Calculated properties

At the DFT (PBEsol) level, Mg2NF (No. 166) shows a formation enthalpy of -1.76 eV/atom.
At the HSE06 hybrid DFT level, Ti5InAl4 (No. 123) shows a calculated bandgap energy of 0.00 eV.
According to r2SCAN meta-GGA, 4H-SiC (P63mc) has a lowest zone-center optical phonon frequency (negative if imaginary) of 200.3 cm-1, a lattice thermal conductivity (κxx + κyy + κzz)/3 at 300 K of 403.7 W/m-K, a κ_lat ⊥ c at 300 K of 432.4 W/m-K, a phonon thermal conductivity along the c-axis at 300 K of 346.4 W/m-K and a lattice thermal conductivity (κxx + κyy + κzz)/3 at 300 K with one isotope per element of 455.9 W/m-K. When it is measured, the thermal conductivity is 5 W/(cm K) (4H), the thermal conductivity is 471 W/(m K) (4H, single crystal, in the basal plane, 300 K, semi-insulating) and the thermal conductivity is 345 W/(m K) (4H, single crystal, along c, 300 K, semi-insulating).
At the r2SCAN meta-GGA level, Ni2ZnSb (No. 225) shows a formation enthalpy of -0.08 eV/atom.
At the r2SCAN+rVV10 level, La6Pb3O2 (I4/mmm) (on the lattice of La6Sn3O2) shows a mean density of states in a window of roughly ±0.4 eV centred on EF of 0.490 states/eV per atom.
At the DFT-LDA level, MgGaAlSeS2Te (No. 1) (+1.6% biaxial strain in the (001) plane) shows an atomic volume of 24.4 Å3/atom.
At the r2SCAN+D3(BJ)-ATM level, TiPd2Zn (No. 123) shows a formation enthalpy of -0.57 eV/atom.
At the DFT (PBEsol) level, LaZn4Ag2 (No. 139) shows a single-crystal elastic constant C33 of 182.4 GPa, a single-crystal elastic constant C44 of 18.47 GPa, a Hill-averaged Poisson ratio of 0.341, an aggregate compressional wave velocity VP of 4.006 km s⁻¹, an aggregate shear-wave velocity VS of 1.968 km s⁻¹ and a Debye temperature ΘD from the average sound velocity of 253.3 K.